Calculated properties

With r²SCAN, we obtain for an O atom (neighbours Ga at 1.87 Å (which has 4 O), Ga at 1.88 Å (4 O), Ga at 1.91 Å (3 O); 2.73 Å from the defect) at interstitial H (charge -1; as H on metal; nearest metals Ga at 1.6 Å, Zn at 2.2 Å, Zn at 2.8 Å, Ga at 2.9 Å and Ga at 3.0 Å) in amorphous Ga-Zn mixed oxide with a molar Ga-to-Zn ratio of 5:1 (remark: such values missed their lab check; a learned potential made the glass; usually not the lowest form at this charge) a quadrupole coupling C_Q of ¹⁷O of 6.09 MHz and a field-gradient asymmetry η of 0.34. Calculations on an O atom (bonded to 3 Ga at 1.88 to 1.95 Å) (the lower in coupling of 2 such) in amorphous In-Ga mixed oxide with a molar In-to-Ga ratio of 1:5 (quenched structure 8, no defects) with HSE06 on r²SCAN geometries (remark: such values missed their lab check; a learned potential made the glass) yield a quadrupole coupling C_Q of ¹⁷O of 4.68 MHz. Calculations on an O atom (bonded to 3 In; to 4 In without the defect; 3.64 Å from the defect) at interstitial H (charge +1; as a hydroxyl; nearest metals Zn at 2.3 Å, In at 2.4 Å, In at 2.4 Å, In at 2.6 Å and In at 3.7 Å) in amorphous In-Zn mixed oxide with a molar In-to-Zn ratio of 5:1 with LAK on r²SCAN geometries (remark: such values missed their lab check; a learned potential made the glass) yield a quadrupole coupling C_Q of ¹⁷O of 4.92 MHz. With HSE06 on r²SCAN geometries, we obtain for an O atom (bonded to 1 In, 1 Ga and 1 Zn; 2.90 Å from the defect) at interstitial H (charge +1; as a hydroxyl; nearest metals Ga at 2.5 Å, Zn at 2.6 Å, Zn at 2.8 Å, In at 2.9 Å and In at 2.9 Å) in amorphous In-Ga-Zn oxide (In:Ga:Zn = 2:3:1) (remark: such values missed their lab check; a learned potential made the glass) a quadrupole coupling C_Q of ¹⁷O of 4.24 MHz. With HSE06 on r²SCAN geometries, we obtain for an O atom (bonded to 2 In, 1 Ga and 1 Zn at 2.00 to 2.32 Å) in amorphous In-Ga-Zn oxide (In:Ga:Zn = 1:4:1) (defect-free, quenched sample 7) (remark: such values missed their lab check; a learned potential made the glass; the sign means little, as η is near 1) a quadrupole coupling C_Q of ¹⁷O of -3.04 MHz. Calculations on an O atom (bonded to 1 In and 2 Ga; 3.65 Å from the defect) at an O vacancy holding one H (charge -1; as H on metal; the missing O was bonded to 1 In and 2 Ga; nearest metals Ga at 1.8 Å, Ga at 2.0 Å, In at 2.4 Å, Ga at 2.8 Å and In at 3.1 Å) in amorphous In-Ga oxide (In:Ga = 2:1) with r²SCAN (remark: such values missed their lab check; a learned potential made the glass; it may ionize in a larger cell; metals trap two of the electrons, and in HSE06 such forms are almost never as stable as charge +1) yield a quadrupole coupling C_Q of ¹⁷O of 6.53 MHz and a field-gradient asymmetry η of 0.35. With LAK on r²SCAN geometries, we obtain for an O atom (bonded to 2 Ga and 1 Zn; 2.78 Å from the defect) at an O vacancy holding one H (charge +1; as H on metal; the missing O was bonded to 2 Ga and 1 Zn; nearest metals Ga at 1.7 Å, Zn at 2.0 Å, Ga at 2.5 Å, Zn at 2.9 Å and Ga at 3.1 Å) in amorphous Ga-Zn mixed oxide with a molar Ga-to-Zn ratio of 2:1 (remark: such values missed their lab check; a learned potential made the glass; includes a lasting rearrangement of the glass) a quadrupole coupling C_Q of ¹⁷O of 4.87 MHz. With HSE06 on r²SCAN geometries, we obtain for an O atom (neighbours Ga at 1.82 Å (which has 4 O), Ga at 2.08 Å (4 O), In at 2.15 Å (6 O), In at 2.27 Å (6 O); 2.36 Å from the defect) at an O vacancy (charge 0; the missing O was bonded to 1 In and 2 Ga; nearest metals In at 1.5 Å, Ga at 1.8 Å, Ga at 2.5 Å, Ga at 3.0 Å and Ga at 3.6 Å) in amorphous In-Ga mixed oxide with a molar In-to-Ga ratio of 1:1 (remark: such values missed their lab check; a learned potential made the glass) a quadrupole coupling C_Q of ¹⁷O of -3.35 MHz and a field-gradient asymmetry η of 0.10. With r²SCAN, we obtain for an O atom (bonded to 3 In; 2.53 Å from the defect) at an O vacancy (charge 0; the missing O was bonded to 4 In; nearest metals In at 2.0 Å, In at 2.0 Å, In at 2.5 Å, In at 2.6 Å and In at 3.3 Å) in amorphous In-Zn mixed oxide with a molar In-to-Zn ratio of 2:1 (remark: such values missed their lab check; a learned potential made the glass; it may ionize in a larger cell; includes a lasting rearrangement of the glass) a quadrupole coupling C_Q of ¹⁷O of 4.86 MHz and a field-gradient asymmetry η of 0.43. Calculations on an O atom (bonded to 3 In; 3.23 Å from the defect) at interstitial H (charge -1; as H on metal; nearest metals Ga at 1.7 Å, Ga at 1.9 Å, Ga at 2.8 Å, Ga at 2.9 Å and In at 3.3 Å) in a-InGaZnO (In:Ga:Zn = 3:2:1) with HSE06 on r²SCAN geometries (remark: such values missed their lab check; a learned potential made the glass; usually not the lowest form at this charge) yield a quadrupole coupling C_Q of ¹⁷O of 4.94 MHz. With HSE06 on r²SCAN geometries, we obtain for an O atom (bonded to 3 In and 1 Ga; 3.33 Å from the defect) at interstitial H (charge -1; as a hydroxyl; nearest metals Zn at 2.5 Å, Zn at 2.6 Å, Ga at 2.6 Å, Zn at 2.7 Å and Zn at 3.0 Å) in a-InGaZnO (In:Ga:Zn = 5:1:6) (remark: such values missed their lab check; a learned potential made the glass; it may ionize in a larger cell; metals trap two of the electrons, and in HSE06 such forms are almost never as stable as charge +1; includes a lasting rearrangement of the glass; the sign means little, as η is near 1) a quadrupole coupling C_Q of ¹⁷O of 3.27 MHz. Calculations on an O atom (bonded to 2 In, 1 Ga and 1 Zn; 3.48 Å from the defect) at an O vacancy holding one H (charge -1; as H on metal; the missing O was bonded to 3 In and 1 Zn; nearest metals In at 1.8 Å, In at 2.2 Å, Zn at 2.2 Å, In at 2.3 Å and Zn at 3.7 Å) in a-InGaZnO (In:Ga:Zn = 2:1:2) with HSE06 on r²SCAN geometries (remark: such values missed their lab check; a learned potential made the glass; it may ionize in a larger cell; metals trap two of the electrons, and in HSE06 such forms are almost never as stable as charge +1) yield a quadrupole coupling C_Q of ¹⁷O of -3.78 MHz. Calculations on an O atom (bonded to 1 In and 3 Zn at 1.99 to 2.16 Å) in a-InGaZnO (In:Ga:Zn = 2:1:3) (quenched structure 6, no defects) with r²SCAN (remark: such values missed their lab check; a learned potential made the glass) yield a quadrupole coupling C_Q of ¹⁷O of 2.87 MHz and a field-gradient asymmetry η of 0.68. Calculations on an O atom (bonded to 1 In and 2 Ga at 1.82 to 2.22 Å) in amorphous In-Ga mixed oxide with a molar In-to-Ga ratio of 1:2 (quenched structure 6, no defects) with r²SCAN (remark: such values missed their lab check; a learned potential made the glass) yield a quadrupole coupling C_Q of ¹⁷O of 4.98 MHz and a field-gradient asymmetry η of 0.74. With r²SCAN, we obtain for an O atom (bonded to 3 In; 3.61 Å from the defect) at an O vacancy (charge +2; the missing O was bonded to 2 In and 1 Ga; nearest metals Ga at 1.3 Å, In at 2.4 Å, In at 2.5 Å, Zn at 2.9 Å and In at 3.3 Å) in a-InGaZnO (In:Ga:Zn = 10:1:1) (remark: such values missed their lab check; a learned potential made the glass; includes a lasting rearrangement of the glass) a quadrupole coupling C_Q of ¹⁷O of 3.56 MHz and a field-gradient asymmetry η of 0.47. Calculations on an O atom (bonded to 1 In and 3 Zn; 3.81 Å from the defect) at interstitial H (charge -1; as H on metal; nearest metals Zn at 1.9 Å, In at 1.9 Å, Zn at 2.2 Å, Zn at 2.5 Å and Zn at 3.2 Å) in a-InGaZnO (In:Ga:Zn = 1:1:4) with r²SCAN (remark: such values missed their lab check; a learned potential made the glass; usually not the lowest form at this charge; includes a lasting rearrangement of the glass) yield a quadrupole coupling C_Q of ¹⁷O of -2.38 MHz and a field-gradient asymmetry η of 0.27. With HSE06 on r²SCAN geometries, we obtain for an O atom (bonded to 1 Ga and 3 Zn; 2.80 Å from the defect) at an O vacancy with one H 2.4 Å away (charge -1; as H on metal; the missing O was bonded to 4 Zn; the metals nearest to the vacant site are Zn at 1.6 Å, Zn at 1.6 Å, Zn at 1.8 Å, Zn at 2.3 Å and Zn at 3.2 Å) in amorphous Ga-Zn mixed oxide with a molar Ga-to-Zn ratio of 1:5 (remark: such values missed their lab check; a learned potential made the glass; the structure isn't a minimum in HSE06; it may ionize in a larger cell; metals trap two of the electrons, and in HSE06 such forms are almost never as stable as charge +1; the sign means little, as η is near 1) a quadrupole coupling C_Q of ¹⁷O of -2.75 MHz. Calculations on an O atom (bonded to 1 In and 4 Zn; 3.10 Å from the defect) at interstitial H (charge +1; as a hydroxyl; nearest metals Zn at 2.4 Å, Zn at 2.4 Å, Zn at 2.5 Å, In at 2.8 Å and Ga at 2.8 Å) in a-InGaZnO (In:Ga:Zn = 1:3:6) with HSE06 on r²SCAN geometries (remark: such values missed their lab check; a learned potential made the glass; includes a lasting rearrangement of the glass) yield a quadrupole coupling C_Q of ¹⁷O of 1.53 MHz. Calculations on an O atom (bonded to 1 Ga and 3 Zn; 3.02 Å from the defect) at an O vacancy holding one H (charge -1; as H on metal; the missing O was bonded to 2 Ga and 2 Zn; nearest metals Ga at 1.8 Å, Zn at 2.2 Å, Ga at 2.4 Å, Zn at 3.3 Å and Ga at 3.6 Å) in a-InGaZnO (In:Ga:Zn = 1:3:2) with r²SCAN (remark: such values missed their lab check; a learned potential made the glass; metals trap two of the electrons, and in HSE06 such forms are almost never as stable as charge +1) yield a quadrupole coupling C_Q of ¹⁷O of 2.48 MHz and a field-gradient asymmetry η of 0.74. Calculations on an O atom (bonded to 4 In at 2.12 to 2.22 Å) in amorphous In-Zn mixed oxide with a molar In-to-Zn ratio of 1:1 (quenched structure 6, no defects) with HSE06 on r²SCAN geometries (remark: such values missed their lab check; a learned potential made the glass) yield a quadrupole coupling C_Q of ¹⁷O of -1.99 MHz. With r²SCAN, we obtain for an O atom (bonded to 3 In and 1 Zn; 3.21 Å from the defect) at interstitial H (charge +1; as a hydroxyl; nearest metals In at 2.5 Å, In at 2.6 Å, Zn at 2.6 Å, In at 2.7 Å and Zn at 2.7 Å) in a-InGaZnO (In:Ga:Zn = 5:1:3) (remark: such values missed their lab check; a learned potential made the glass) a quadrupole coupling C_Q of ¹⁷O of 1.93 MHz and a field-gradient asymmetry η of 0.56. With r²SCAN, we obtain for an O atom (bonded to 3 In; to 4 In without the defect; 3.20 Å from the defect) at an O vacancy holding two H (charge +2; as one H on metal and a hydroxyl; the missing O was bonded to 3 In; nearest metals In at 2.1 Å, In at 2.1 Å, In at 2.2 Å, In at 3.0 Å and In at 3.5 Å) in a-InGaZnO (In:Ga:Zn = 4:1:1) (remark: such values missed their lab check; a learned potential made the glass; the structure isn't a minimum in HSE06) a quadrupole coupling C_Q of ¹⁷O of 3.79 MHz and a field-gradient asymmetry η of 0.88. Calculations on an O atom (bonded to 1 Ga and 3 Zn; 3.22 Å from the defect) at an O vacancy (charge 0; the missing O was bonded to 1 Ga and 3 Zn; nearest metals Zn at 1.5 Å, Ga at 1.7 Å, Zn at 2.2 Å, Zn at 2.2 Å and Zn at 3.3 Å) in amorphous Ga-Zn oxide (Ga:Zn = 1:2) with r²SCAN (remark: such values missed their lab check; a learned potential made the glass; the sign means little, as η is near 1) yield a quadrupole coupling C_Q of ¹⁷O of 3.82 MHz and a field-gradient asymmetry η of 0.90. Calculations on an O atom (bonded to 4 In at 2.11 to 2.23 Å) in amorphous In-Ga oxide (In:Ga = 3:1) (defect-free, quenched sample 6) with HSE06 on r²SCAN geometries (remark: such values missed their lab check; a learned potential made the glass) yield a quadrupole coupling C_Q of ¹⁷O of 2.58 MHz.